Calculated properties

Pt self-adatom on Pt(110) | DFT (PBEsol) | nearest-neighbor Pt distance at the lowest-energy site: 2.62 Å | height above the topmost atom of the clean surface at the most stable adsorption site: 1.23 Å | Bader partial charge at the energetically preferred site: -0.08 e | adatom spin moment magnitude (Hirshfeld) at the preferred adsorption site: 0.00 Bohr magnetons
the reaction Mo(NH)F* → Mo(HF)N* on Mo/N-terminated β-Mo2N(001) | harmonic transition-state theory on RPBE//rev-vdW-DF2 (remark: the barrier may be far too high, as the path may not begin at the reactant's lowest pose) | log10 of the forward rate coefficient in s⁻¹ at 200 °C: -10.7 | log10 of the forward rate coefficient in s⁻¹ at 300 °C: -6.5 | log10 of the forward rate coefficient in s⁻¹ at 400 °C: -3.6 | log10(k_−1/s⁻¹), reverse step, T = 300 °C: 9.3
gas-phase ion-pair formation e⁻ + Y(EtCp) → Y⁺ + EtCp⁻ + e⁻ | B2GP-PLYP-D3(BJ)//ωB97X-D3(BJ) (remark: not checked against measurements; a ground state's spin is unsure) | thermodynamic threshold (T = 0 K): 8.58 eV
CCHCHC adsorbed on the TiSi₂ (131) facet terminated by silicon and titanium (C54 structure, a axis shortest, c axis longest) | rev-vdW-DF2 | d(C_ads–Si_surf), shortest: 1.89 Å | d(C_ads–Ti_surf), shortest: 2.04 Å | longest C-C bond length in the adsorbate: 1.44 Å | d_C–H of the adsorbed species: 1.10 Å
silicon-doped ZrO₂, antipolar orthorhombic phase (Pbca), dopant concentration 6.25% of cation sites, epitaxially strained to the (001) plane of the polar phase at +1% biaxial strain, in its own lowest-energy orientation, single Zr₃₀Si₂O₆₄ SQS | r²SCAN+rVV10 | mean Bader charge on Si atoms: 3.27 e | mean Bader charge on Zr atoms: 2.69 e | mean Bader charge on O atoms: -1.36 e
x = 1.75 composition of a-SiOₓ modeled by Si₄₀O₇₀, one H2O molecule, at rest in the deepest energy well of a single cell, centered 2.84 Å from the closest atom of the undisturbed matrix, with a closest contact of 2.13 Å between H and O | r²SCAN+rVV10 (remark: the glass is a bond-switching model) | highest harmonic frequency of the guest (host atoms fixed): 3810 1/cm | 2nd largest harmonic wavenumber of the guest species with the host immobilized: 3710 1/cm | harmonic vibrational frequency of the guest's 3rd highest mode with the glass atoms frozen: 1610 1/cm | rigid-host harmonic frequency ω of guest mode 4 (in descending order of frequency): 480 1/cm | rigid-host harmonic frequency ω of guest mode 5 (in descending order of frequency): 430 1/cm | rigid-host harmonic frequency ω of guest mode 6 (in descending order of frequency): 230 1/cm
gas-phase dissociative ionization e⁻ + InHEt2 → InHEt⁺ + C2H5 + 2 e⁻ | B2GP-PLYP-D3(BJ)//ωB97X-D3(BJ) (remark: not checked against measurements) | thermodynamic threshold (T = 0 K): 8.50 eV
interstitial O₂ molecule in amorphous In-Ga-Zn oxide (In:Ga:Zn = 5:1:3), at a site beside a void where it rests at charge 0 as a triplet O2 molecule, with O bonded to Zn at 2.40 Å, In at 2.62 Å, and O bonded to no metal, Fermi level at the conduction band minimum, against O2 gas | hybrid DFT (HSE06) (remark: a learned potential made the glass; not checked against measurements, and a related check on crystals missed; without dispersion; one site in one model) | energy required to form the defect in charge state 0: 1.56 eV | energy required to form the defect in charge state -1: 1.07 eV | energy required to form the defect in charge state -2: 0.66 eV
HfO2 (space group P42/nmc), Cr on Hf's site | hybrid DFT (HSE06) (remark: less sure for a partly filled d or f shell; the host's gap may be too narrow; this method missed its lab check) | acceptor level (-/0) above Ev: 2.17 eV | acceptor level (-/0) below Ec: 4.14 eV | double acceptor level (2-/-) above Ev: 4.17 eV | double acceptor level (2-/-) below Ec: 2.15 eV
In-Ga-Zn oxide (amorphous, 5:1:6 metal atomic ratio), O atom (bonded to 1 In and 2 Zn at 1.90 to 2.22 Å), no defects, quench #4 | DFT (r2SCAN) (remark: such values missed their lab check; a learned potential made the glass) | ¹⁷O NMR quadrupolar coupling parameter C_Q: -3.28 MHz | ηQ: 0.61
Ca-doped tetragonal (P42/nmc) HfO₂ with Ca on 6.25% of cation sites and compensating vacancies on 3.12% of O sites, epitaxially strained to the (111) plane of the polar phase at 0% biaxial strain, in its own lowest-energy orientation, single Hf₃₀Ca₂O₆₂ SQS | r²SCAN+rVV10 (remark: the tetragonal cell is distorted, and is tetragonal only on average) | mean Z* of Ca: 2.53 e | mean Z* of Hf: 5.17 e | mean Z* of O: -2.59 e
intermediate species in the gas-phase formation of MoO₂(SiH₂Br)Br from MoO₂Br₂ and SiH₂ via insertion, on the singlet surface, new bonds made with the old ones still present | PW6B95-D3(BJ)//ωB97X-D3(BJ) (remark: not checked against measurements) | H_rel (298 K, separated reactants as zero): -194.4 kJ mol⁻¹